Relaxed structures from a DFT study of Si2H6 adsorbed on Mo(110) precovered with 3.6 Br per nm²

They can include metastable forms and reference structures, such as a clean host or a free molecule. Learned potentials proposed many of the starting structures, and made any amorphous part.

A slab (Br4H6Mo64Si2), relaxed in rev-vdW-DF2 with the first 32 atoms held:
76
Lattice="10.9074 0 0 -3.6358 10.2836 0 0 0 25" pbc="T T F"
Mo 0 0 6
Mo 2.727 0 6
Mo 5.454 0 6
Mo 8.181 0 6
Mo -0.909 2.571 6
Mo 1.818 2.571 6
Mo 4.545 2.571 6
Mo 7.272 2.571 6
Mo -1.818 5.142 6
Mo 0.909 5.142 6
Mo 3.636 5.142 6
Mo 6.363 5.142 6
Mo -2.727 7.713 6
Mo 0 7.713 6
Mo 2.727 7.713 6
Mo 5.454 7.713 6
Mo 0.909 1.285 8.226
Mo 3.636 1.285 8.226
Mo 6.363 1.285 8.226
Mo 9.089 1.285 8.226
Mo 0 3.856 8.226
Mo 2.727 3.856 8.226
Mo 5.454 3.856 8.226
Mo 8.181 3.856 8.226
Mo -0.909 6.427 8.226
Mo 1.818 6.427 8.226
Mo 4.545 6.427 8.226
Mo 7.272 6.427 8.226
Mo -1.818 8.998 8.226
Mo 0.909 8.998 8.226
Mo 3.636 8.998 8.226
Mo 6.363 8.998 8.226
Mo -0.909 2.578 10.399
Mo 3.629 5.128 10.44
Mo 9.077 5.119 10.44
Mo 6.351 5.155 10.446
Mo 2.727 7.701 10.432
Mo 4.552 10.275 10.442
Mo 0.012 0.018 10.465
Mo 5.458 0.009 10.475
Mo 1.827 2.566 10.475
Mo 4.557 2.573 10.465
Mo 7.271 2.572 10.474
Mo 0.903 5.142 10.467
Mo -2.722 7.729 10.469
Mo -0.005 7.715 10.473
Mo 5.46 7.718 10.467
Mo -0.909 10.281 10.498
Mo 6.372 1.259 12.63
Mo 9.082 1.316 12.639
Mo 0.84 1.36 12.568
Mo 2.758 3.846 12.591
Mo -0.006 3.9 12.63
Mo 5.439 3.851 12.623
Mo 8.217 3.852 12.594
Mo 1.844 6.381 12.631
Mo 4.53 6.413 12.635
Mo -0.911 6.456 12.61
Mo 0.945 8.926 12.631
Mo 3.65 1.287 12.713
Mo 7.346 6.334 12.651
Mo 3.569 9.009 12.674
Mo 6.397 8.959 12.687
Mo -1.827 9.026 12.759
H 8.787 1.517 14.433
H 7.252 6.14 14.501
H 4.628 6.385 14.495
H 3.449 9.189 14.503
Si 4.96 10.056 14.533
Si 6.019 7.326 14.557
Br 1.926 0.679 14.787
Br 5.313 2.285 14.802
Br 1.518 4.626 14.773
Br -0.341 7.856 14.768
H 4.947 10.1 16.027
H 5.992 7.425 16.051
